DFT results

m-ZrO2, Mn-on-Zr substitution, charge -2, spin 5/2, about C1 symmetry, nucleus: Mn with 7 O at 2.09 to 2.45 Å, part of the defect and with the most spin / PBEsol on HSE06 geometries (remark: transition-metal guests' couplings missed their lab check; the orbital term is left out, and may be large) / ⁵⁵Mn Fermi contact parameter: -138 MHz / uniaxial hyperfine parameter b of manganese-55 (defined by A∥ = a + 2b): -0.62 MHz
A-type La2O3, Mn-on-La substitution, charge 0, spin 2, about C1 symmetry, nucleus: Mn with 4 O at 1.89 to 1.93 Å, part of the defect and with the most spin / r²SCAN on HSE06 geometries (remark: transition-metal guests' couplings missed their lab check; the orbital term is left out, and may be large) / ⁵⁵Mn Fermi contact parameter: 39.4 MHz / uniaxial hyperfine parameter b of manganese-55 (defined by A∥ = a + 2b): 22.2 MHz